Computed values

WReS3Te (space group P3m1)
functional: HISS
density of states within about 0.2 eV of the Fermi energy: 0.342 states/eV per atom